DFT results

Cu2O(100) with 5.6 bridging OH per nm² (a model of copper's native oxide) versus amorphous SiO2 with 4.1 OH per nm², initial uptake of MoCl5 after the inhibitor aniline (100 Pa; a layer with a one-molecule gap in each cell wherever it stays), precursor at 10 Pa | transition-state theory on rev-vdW-DF2//r2SCAN+rVV10 (no better than guessing on published processes) (remark: this method missed its lab check on sticking probabilities; first steps on ideal surfaces, not a film's selectivity; one patch of a glass that a learned potential made; the limits are for a further step that takes 1 s or no time; the slab has a lower form; this approach missed its lab check on selectivity; uptake on SiO2 may be too low; uptake on oxidised Cu is rough) | lower bound on log₁₀(r_Cu,ox/r_SiO2) for oxidized Cu at 250 °C -0.8 | upper bound on log10(r_ox-Cu/r_SiO2) at 250 °C 2.0